First-principles data

A surface Pt atom (bonded to 9 Pt, and to C of the adsorbate; 0.1 Å above the adsorbate-free surface's top heavy atom; one of 2 alike) beside intact adsorbed acetylacetone (enol) on adsorbate-free Pt (111) facet (adsorption density 0.94 nm⁻²) was studied in r2SCAN+rVV10, where its Pt-Pt bond length (min) equals 2.78 Å, its d_max(Pt–Pt) equals 2.88 Å and its Pt–C bond length to the adsorbate equals 2.13 Å.